Computed values

formula & case & functional & remark & E$_{m}$(Cl_Mo–V_Mo) along [$\bar{1}$11] [eV] & E$_{m}$(Cl_Mo–V_Mo) along [1$\bar{1}$2] [eV] & Cl interstitial(cy) migration barrier along [$\bar{1}$11] [eV] & Cl interstitial(cy) migration barrier along [1$\bar{1}$2] [eV] \\
\hline
Cl diffusion along the coincidence interface of Mo(110) with N-terminated WC-type TaN(0001) & matched at 15:14 surface cells, rotated by 0.4°, TaN strained by 1.4% and -0.7% & r²SCAN & this method missed its lab check; an idealized interface & 3.60 & 2.01 & 2.88 & 1.83 \\